## (001) orthorhombic FeTlBr3 surface (Pnma), 22.6 Å thick layer
HSE06 hybrid DFT results
calculated band gap: 3.30 eV

## (110) chalcopyrite CdSiP2 surface, 6.0 Å thick layer
HISS+SOC results
calculated band gap: 1.47 eV
experiment: bulk CdSiP2 (chalcopyrite, I-42d): band gap = 2.2 eV (298 K)